Simulation summary

* Re at an Ni site in a-Ni<sub>55</sub>W<sub>45</sub>, averaged over the different sites: DFT (r2SCAN) (remark: a learned potential made the glass) Bader partial charge of rhenium -0.33 e, QTAIM atomic volume of Re 15.8 Å³, m_Re 0 μ_B, distance between Re and the closest atom 2.43 Å
* Pt [Fm-3m], Re on Pt's site at the top of the slip by 1/6[11-2] on (111): DFT (r2SCAN) rhenium Bader net charge at the nearest site to the fault plane 0.99 e, d<sub>min</sub>(Re–X) at the site nearest the fault plane, X = any neighboring atom 2.721 Å, rhenium Bader net charge away from the fault (bulk-like site) 1.00 e, Re nearest-neighbour distance far from the fault plane 2.73 Å, relaxation volume far from the fault -1.1 Å³
* single interstitial Re atom in a-Cu<sub>50</sub>Zr<sub>50</sub>, initially placed in the largest voids and relaxed, averaged over sites: DFT (r2SCAN) (remark: a learned potential made the glass) Bader charge of Re at the saddle point of the lowest-barrier hop -1.92 e, Bader volume of Re at the saddle point of the lowest-barrier hop 26.2 Å³, local magnetic moment of Re at the transition state of the lowest-barrier jump 0 μ_B, first-neighbor distance of Re at the saddle of the hop with the lowest activation energy 2.50 Å
* Re adatom on a free-standing 1T-HfSe<sub>2</sub> monolayer with a nearest-neighbour Se divacancy across the layer, one vacancy in the top and one in the bottom face, as adsorbed: r2SCAN+rVV10 Bader partial charge of rhenium -0.99 e, Hirshfeld magnetic moment of Re 0.79 μ_B, total magnetization 1 μ_B, closest Re–Hf distance 2.50 Å, closest Re–Se distance 2.86 Å
* rhodium [No. 225], cleavage along a (111) plane doped with Re at Rh sites, Γ_Re = 4.0 nm⁻² (1 per 4 primitive 2D cells), cell charge q = 0, cleavage between atomic planes spaced by 2.19 Å, pre-cleavage state with Re in the host: DFT (r2SCAN) (remark: r2SCAN probably overstates the clean faces' magnetism) partial charge on rhenium from Bader analysis 0.61 e, nearest Re–Rh separation 2.665 Å, elongation along the sheet normal 0.04 Å
* cobalt disilicide [No. 225], Re hopping between interstitial positions: DFT (r2SCAN) Bader charge on Re in the most stable configuration -0.68 e, μ(Re) in the lowest-energy state 0 μ_B, ground-state relaxation volume 11.5 Å³, shortest Re-Si distance in the lowest-energy state 2.46 Å, shortest Re-Co distance in the lowest-energy state 2.65 Å
* single Re atom on suspended 1H-MoS<sub>2</sub> monolayer with three S-column vacancies surrounding a single ring, as adsorbed: r2SCAN+rVV10 Bader partial charge of rhenium -0.28 e, Hirshfeld magnetic moment of Re 0.28 μ_B, total magnetization 1 μ_B, closest Re–Mo distance 2.38 Å
* single interstitial Re atom in a-Ni<sub>60</sub>Nb<sub>40</sub>, initially placed in the largest voids and relaxed, averaged over sites: DFT (r2SCAN) (remark: a learned potential made the glass) Re Bader charge at the local minimum -0.70 e, volume of the Bader basin of Re at its resting site 18.0 Å³, atomic magnetic moment of Re at a local energy minimum 0 μ_B, relaxed NN distance around Re 2.44 Å